Calculated properties

crystal & space group & method & result \\
\hline
RbAu3Ga2 & Pnma & r2SCAN meta-GGA & formation enthalpy -0.4 eV per atom \\
Li2BeF4 & Fd-3m & r2SCAN+rVV10 & calculated min. direct gap 10.14 eV \\
CaAgAs & P-62m & PET-OMAD, Reuss's bound at 300 K (on a structure that the potential relaxed and DFT didn't) & Reuss bulk modulus at room temperature from a machine-learning interatomic potential 61 GPa \\
Li$_2$TeCl$_6$ & P4$_2$/mnm & r2SCAN+rVV10 & atomic volume 23 Å^3/atom \\